Calculated properties

| compound | symmetry | case | functional | result | experiment |
|---|---|---|---|---|---|
| orthorhombic Ag₅MnSb₂ | Pmm2 | - | r²SCAN | ρ_calc 8.95 g cm⁻³; ΔE vs. competing phases 113 meV atom⁻¹; cohesive energy Ec 2.78 eV per atom; DOS at the Fermi level 0.26 per eV per atom | - |
| cubic La₂O₃ | Ia-3 | - | r²SCAN | ρ_calc 5.88 g cm⁻³; ΔE vs. competing phases -443 meV atom⁻¹; cohesive energy Ec 6.96 eV per atom | density 5.898 g/cm³ (cubic); La2O3 (P-3m1): cohesive energy 6.98 eV per atom (atomization enthalpy at 298 K, from measured heats, thermochemical cycle) |
| Bi2Sc2Hf2N3 | P-3m1 | - | r²SCAN | ρ_calc 9.79 g cm⁻³; ΔE vs. competing phases 134 meV atom⁻¹; cohesive energy Ec 5.83 eV per atom; DOS at the Fermi level 0.35 per eV per atom | - |
| rhombohedral ordered Sr₀.₅Ca₀.₅O | R-3m | - | r2SCAN+rVV10 | ρ_calc 4.34 g cm⁻³; ΔE vs. competing phases 28 meV atom⁻¹; cohesive energy Ec 5.60 eV per atom | - |
| orthorhombic MgBaSe₂ | Pnma | - | r²SCAN | ρ_calc 4.44 g cm⁻³; ΔE vs. competing phases 17 meV atom⁻¹; cohesive energy Ec 4.12 eV per atom | - |
| orthorhombic VAuO₃ | Pbcm | - | r²SCAN | ρ_calc 6.00 g cm⁻³; ΔE vs. competing phases 75 meV atom⁻¹; cohesive energy Ec 5.01 eV per atom | - |
| Ca7Bi2S10 | P1 | - | r²SCAN | ρ_calc 3.61 g cm⁻³; ΔE vs. competing phases 28 meV atom⁻¹; cohesive energy Ec 4.46 eV per atom | - |
| tetragonal CuZr₂Si₂PSe | P4/nmm | - | r2SCAN+rVV10 | ρ_calc 5.91 g cm⁻³; ΔE vs. competing phases 4 meV atom⁻¹; cohesive energy Ec 5.55 eV per atom; DOS at the Fermi level 0.12 per eV per atom | - |
| triclinic Pb₂Si₂₃O₄₉ | P1 | - | r²SCAN | ρ_calc 2.74 g cm⁻³; ΔE vs. competing phases 50 meV atom⁻¹; cohesive energy Ec 6.25 eV per atom | - |
| monoclinic NaCaMnV₂P₃O₁₂ | C2/c | - | r2SCAN+U | ρ_calc 3.67 g cm⁻³; ΔE vs. competing phases 11 meV atom⁻¹ | - |
| tetragonal Lu₂Ba₃O₅Cl₂ | I4/mmm | - | r²SCAN | ρ_calc 6.46 g cm⁻³; ΔE vs. competing phases -10 meV atom⁻¹; cohesive energy Ec 5.98 eV per atom | - |
| hexagonal MoTiN₂ | P6₃/mmc | - | r²SCAN | ρ_calc 7.27 g cm⁻³; cohesive energy Ec 6.09 eV per atom; DOS at the Fermi level 0.434 per eV per atom | - |
| tetragonal Ru₄Ta₄HfMg₅Na₂ | P4mm | - | r²SCAN | ρ_calc 7.79 g cm⁻³; ΔE vs. competing phases 30 meV atom⁻¹; cohesive energy Ec 4.91 eV per atom; DOS at the Fermi level 0.39 per eV per atom | - |
| HfNb3Se2 | Cm | - | r2SCAN+rVV10 | ρ_calc 8.41 g cm⁻³; ΔE vs. competing phases 40 meV atom⁻¹; cohesive energy Ec 6.14 eV per atom; DOS at the Fermi level 0.39 per eV per atom | - |
| triclinic Na₆Ga₂O₈He | P1 | no spin | r²SCAN | ρ_calc 3.09 g cm⁻³; cohesive energy Ec 3.46 eV per atom | - |
| monoclinic AuPb₃K₅I₁₂ | Pm | - | r²SCAN | ρ_calc 4.16 g cm⁻³; ΔE vs. competing phases 33 meV atom⁻¹; cohesive energy Ec 2.61 eV per atom | - |